formula, space group, case, method, remark, result
gas-phase reaction Te(SiMe3)Cl → TeCl + SiMe3, -, -, a collision-limit estimate on PBE0-D3(BJ), not checked against measurements; spin-orbit coupling is treated only roughly, log10 of an upper bound on the high-pressure rate constant in s⁻¹ (200 °C) -11.9; log10 of an upper bound on the high-pressure rate constant in s⁻¹ (300 °C) -6.7; log10 of an upper bound on the high-pressure rate constant in s⁻¹ (400 °C) -3.1
amorphous-phase Si2N2O, -, "reaction Si-O + HF → Si-F + H-O of one molecule with one Si-O bond, one bond chosen for a low TS, 1.63 Å long, coordination 3 O + 1 N at the attacked Si and 2 Si at the leaving O, angle at that O 122°", r²SCAN+rVV10, not checked against measurements; a learned potential made the glass, energy of the molecule beside the bond before it reacts (relative to the free gas and the empty glass) -0.61 eV
O adatom on Ru(0001) precovered with 7.5 O atoms per nm², -, supercell area of 1.59 nm², RPBE//rev-vdW-DF2, the same calculation in rev-vdW-DF2 missed its lab check on clean surfaces; the clean surface's cell may differ in width, change in adsorption energy from the clean surface (positive if weaker) 0.67 eV
CH2OH* fragmentation step giving CH2* + OH* on an Mo(110) slab, -, -, optB88-vdW//rev-vdW-DF2, the same calculation in rev-vdW-DF2 missed its lab check, activation barrier from the adsorbed reactant 0.20 eV
the reaction SiF* → F* + Si* on Si-terminated tetragonal WSi2(112), -, -, optB88-vdW//rev-vdW-DF2, the same calculation in rev-vdW-DF2 missed its lab check; the surface itself rearranges, activation barrier from the adsorbed reactant 0.68 eV
a-Ga-Zn-O (cation ratio Ga:Zn = 1:1), -, "O atom (bonded to 2 Ga and 2 Zn; to 1 Ga and 2 Zn without the defect; 3.69 Å from the defect) at an O vacancy (charge +2; the missing O was bonded to 1 Ga and 2 Zn; nearest metals Ga at 1.8 Å, Zn at 2.1 Å, Zn at 2.2 Å, Ga at 3.2 Å and Zn at 3.5 Å)", r2SCAN, such values missed their lab check; a learned potential made the glass, quadrupole coupling C_Q of ¹⁷O -3.88 MHz; field-gradient asymmetry η 0.86
SiClF3 adsorbed on C49 TiSi2(021) with Si termination (a < c < b setting), -, -, rev-vdW-DF2, -, zero-point energy change on adsorption 0.02 eV; net Bader charge on the adsorbate -0.05 e; work function change on adsorption (one adsorbate per 1.36 nm²) 0.02 eV; highest harmonic wavenumber of the adsorbate 962 cm-1
AlMe2Cl adsorbed on α-cristobalite SiO2(101) with 2.4 OSiMe3 and 2.4 OH per nm², -, 0.61 intact molecules per nm², CCSD(T)-corrected RPA+rSE//r²SCAN+rVV10, "not checked against measurements; distant slab atoms move, so it may depend on the cell's size; one of several forms of this termination; counts from the monomer, though the vapour can be largely dimers", adsorption energy (negative if bound) -1.14 eV
Ta_Si substitutional defect at the (112) symmetric [1-10]-tilt grain boundary in C11b MoSi2, -, area per solute atom of 0.82 nm², PBEsol, not checked against measurements; the solute relaxes over 1 Å off that site, segregation energy from a substitutional site in bulk MoSi2 (negative if bound) (most stable site) -2.27 eV
"Si(100)-(2×1), with one F on each dimer atom", -, "etch step (*Ge)(*Si)(*SiF)SiF + HF(g) → (*Ge)(*Si)SiF2 + *SiHF (HF breaking the Si-Si dimer bond; Ge in place of one of the site's Si neighbours), 1.18 nm² cell", transition-state theory on rev-vdW-DF2//r²SCAN+rVV10, r2SCAN+rVV10 missed its lab check on barriers, "log10 of the rate of crossing the barrier in s⁻¹ (from the gas at 1 Torr, per free site, 25 °C) -15.5; log10 of the rate of crossing the barrier in s⁻¹ (from the gas at 1 Torr, per free site, 250 °C) -7.5; log10 of the rate of crossing the barrier in s⁻¹ (from the gas at 1 Torr, per free site, 600 °C) -3.1; log10 of the rate constant of crossing the barrier in s⁻¹ (from the adsorbed state, 25 °C) -11.0; log10 of the rate constant of crossing the barrier in s⁻¹ (from the adsorbed state, 250 °C) -0.9; log10 of the rate constant of crossing the barrier in s⁻¹ (from the adsorbed state, 600 °C) 4.4"
am-InGaZnO4 with a surface OH concentration of 6.9 per nm², -, "surface O atom (bonded to H and Ga, and to Mo of the adsorbate; 0.4 Å below the adsorbate-free surface's top heavy atom) beside the adsorbed product of the step O-H* + MoO2Cl2 → O-MoO2Cl* + HCl, at a coverage of 0.86/nm²", PBEsol ΔSCF on r²SCAN+rVV10 geometries, "its lab check passed, but had no case like this; one small patch, and a learned potential made the glass; the surface is metastable, as it has a lower form; the product may have lower forms", "core-level O 1s binding energy (from the vacuum level of the adsorbate-free surface, calibrated to one measured line) 537.06 eV; core-level O 1s binding-energy shift (relative to the substrate's own line) 2.41 eV"
Ir(EtCp)(CO) adsorbed on Ir(111), -, -, rev-vdW-DF2, -, net Bader charge on the adsorbate 0.21 e; work function change on adsorption (one adsorbate per 1.61 nm²) -1.03 eV; highest harmonic wavenumber of the adsorbate 3161 cm-1
aqueous Si–N hydrolysis assisted by H3PO4 at the Si(OH)-NH corner site of a Si4(NH)6 cage cluster model of silicon nitride with the remaining corners capped by H, -, "associative pathway, 3 additional explicit waters, etchant concentration 1 mol/L", PBE0-D3(BJ)/SMD//B3LYP-D4, this method missed its lab check, "Gibbs energy of the reactant complex relative to the separated reactants (25 °C) -26.0 kJ/mol; Gibbs energy of the first transition state relative to the separated reactants (Si-O forms, 25 °C) 4.1 kJ/mol; Gibbs energy of the first intermediate relative to the separated reactants (adduct, 25 °C) -39.6 kJ/mol; Gibbs energy of the second transition state relative to the separated reactants (H transfer, 25 °C) -20.3 kJ/mol; Gibbs energy of the second intermediate relative to the separated reactants (adduct, 25 °C) -44.0 kJ/mol; Gibbs energy of the third transition state relative to the separated reactants (Si-O forms, 25 °C) 10.2 kJ/mol"
hafnon (HfSiO4), -, "P at the Si position, M_tot = 0 μ_B at q = +1, M_tot = 1 μ_B at q = 0", HISS, one charge is never the lowest (negative U); from an extrapolated curve; such values missed their lab check, "relaxation energy (charge 0, from the geometry of charge +1) 3.39 eV; Huang Rhys factor (charge 0, from the geometry of charge +1) 67"
SiC, P63mc, "4H, loaded perpendicular to the (10-10) planes, transverse cell dimensions clamped", PBEsol, not checked against measurements, ideal strength in uniaxial strain (first peak of the true stress) 51.4 GPa; engineering tensile strain at the peak stress 18 %
"amorphous Si3N4 film surface with NH2 and NH site densities of 4.3 and 4.3 nm⁻², respectively", -, "reaction [C6H4N3]* + HfCl4 → Cl* + [C6H4N3]HfCl3 at a full inhibitor layer of benzotriazole (bound by benzotriazole + NH2* → C6H4N3* + NH3; 3.4 per nm²), cell footprint 1.16 nm², gas pressure set to 10 Pa", transition-state theory on ωB97M-V//r²SCAN+rVV10, not checked against measurements; its edge-sharing tetrahedra may be unusually reactive; one patch of a glass that a learned potential made; the slab has a lower form; with estimated vibrations, Arrhenius activation energy of the reaction from the adsorbed state (250 °C) 1.72 eV; log10 of the rate constant of the reaction from the adsorbed state in s⁻¹ (250 °C) -5.8; log10 of the reverse rate constant in s⁻¹ (250 °C) -1.9; log10 of the rate constant of desorption of the gaseous product in s⁻¹ (250 °C) 12.5; log10 of the reaction probability per collision (250 °C) -16.0
inward diffusion of H at the Rh(100) surface, -, "1.7 H atoms/nm², from its most stable site on the surface to that up to 2.15 Å deep", r²SCAN+rVV10 on rescaled rev-vdW-DF2 geometries, -, overall barrier (without zero-point energy) 1.24 eV
aqueous [CrO4]²⁻, -, "tetrahedral, singlet", B3LYP-D4/C-PCM with 12 explicit outer waters, -, mean bond length from Cr to oxo 1.641 Å; mean number of hydrogen bonds donated to the outer waters 0.0; mean number of hydrogen bonds accepted from the outer waters 8.3
pristine GaN (10-10) facet, -, "Cl atom (in C2H6ClSi; bonded to Si, and to Ga of the surface) of reacted SiMe3Cl (split into C2H6ClSi (on Ga and N) and CH3 (on Ga)), at a coverage of 1.01/nm²", PBEsol ΔSCF on r²SCAN+rVV10 geometries, "its lab check passed, but had no case like this; other products may be lower", "core-level Cl 2p3/2 binding energy (from the vacuum level of the adsorbate-free surface, calibrated to one measured line) 205.22 eV"
m-HfO2, -, "H-F pair (H_{i}–F_{i}), M_tot = 0 μ_B at q = 0, M_tot = 1 μ_B at q = -1", HISS, one charge is never the lowest (negative U); the host also self-traps holes; such values missed their lab check, emission width at 0 K (hole capture at charge -1) 0.55 eV
the reaction SiH3N(C(CH3)(NCH(CH3)2))(CH(CH3)2)* → SiH2N(C(CH3)(NCH(CH3)2))(CH(CH3)2)* + H* on Si-terminated CoSi2(111), -, -, optB88-vdW//rev-vdW-DF2, the same calculation in rev-vdW-DF2 missed its lab check, activation barrier from the adsorbed reactant 0.59 eV; energy of the transition state relative to the gas-phase reactant -0.51 eV
C-for-Si substitution at the CoSi2(111)/3C-SiC(111) coincidence-lattice interface with Si/Si terminations, -, "most energetically favourable site, 1 impurity atom per 1.10 nm², cell matching 9:13, misorientation 13.9°, strain on SiC 1.5%/1.5%", r2SCAN, "an idealized interface, with no sites tried inside the SiC", shortest C-Co distance from the solute 1.88 Å; shortest C-Si distance from the solute 1.95 Å; Bader charge of the C solute -1.64 e; Voronoi volume of the C solute 9.9 Å³
amorphous Al2O3 with 7.2 OH per nm², -, "reaction O-H* + AlMe2(OiPr) → O-AlMe2* + iPrOH (AlMe2(OiPr) = isopropoxodimethylaluminium) at a full inhibitor layer of aniline (bound by aniline + OH* → C6H6N* + H2O; 4.5 per nm²), less one molecule per cell,, 1.11 nm² cell", optB88-vdW//r²SCAN+rVV10, not checked against measurements; one patch of a glass that a learned potential made; the slab has a lower form, reaction energy (from the separated reactants to the adsorbed products) -0.91 eV; reaction energy (from the separated reactants to the separated products) 0.21 eV
an isolated pair of neutral Al and As atoms, -, "lowest electronic state found, classical scattering by the repulsive part of the potential, by centre-of-mass energy", scalar-relativistic CCSD(T), not checked against measurements, momentum-transfer cross section (at 100 eV) 3.16 Å²; momentum-transfer cross section (at 300 eV) 1.83 Å²; momentum-transfer cross section (at 1000 eV) 0.926 Å²; momentum-transfer cross section (at 3000 eV) 0.426 Å²